With DFT (r2SCAN), we obtain for AgTiF₅ (C2/c, no. 15) a distance to the convex hull of 3 meV per atom, an atomisation energy per atom of 4.67 eV atom⁻¹ and a density of 3.93 g/cm^3.
Calculations on Sc₆TcO₁₂ (R3̄, no. 148) with DFT (r2SCAN) yield a distance to the convex hull of 14 meV per atom, an atomisation energy per atom of 6.74 eV atom⁻¹ and a density of 4.34 g/cm^3.